PbCdSe2 (space group P63mc) (-4.5% uniaxial strain along [11-20]) was studied in PBEsol, where its average volume per atom equals 29.0 Å^3/atom.
B2 PuTe was studied in r²SCAN, where its stiffness matrix element C12 equals 43.38 GPa, its stiffness matrix element C44 equals 35.68 GPa, its maximum spin magnetic moment on a single atom equals 5.619 Bohr magnetons, its Poisson's ratio νH in the Hill approximation equals 0.278, its polycrystalline longitudinal elastic wave velocity vl equals 3.064 km/s and its aggregate shear-wave velocity VS equals 1.698 km/s.
Within PBEsol, Be2Hf (space group P6/mmm) (remark: without LO-TO splitting) is found to have an ω_max(Γ) of 629 cm⁻¹.
Within r²SCAN, TaAu2 (space group Immm) is found to have an average volume per atom of 17.2 Å^3/atom.
Within PET-OMAD-S (machine-learned potential), ZrPd3Te2Se6 (space group P1) is found to have a formation energy per atom of -0.50 eV per atom.
Within PBEsol, trigonal Ir2Pt (space group P-3m1) is found to have an average volume per atom of 14.4 Å^3/atom.
Within optB88-vdW, Nb5Te4 (space group I4/m) is found to have a density of states within about 0.2 eV of the Fermi energy of 0.633 states/eV per atom.
Within LDA, tetragonal TiNi2Zn (space group P4/mmm) is found to have a lowest Γ-point phonon frequency excluding acoustic modes (imaginary reported as negative) of 171.0 cm⁻¹.